DFT results

compound; symmetry; system; functional; density of states within about 0.4 eV of the Fermi level [states/eV per atom]
Ti3CN2; P-3m1; neutral N vacancy (V_N), 24-atom supercell; LAK; 0.359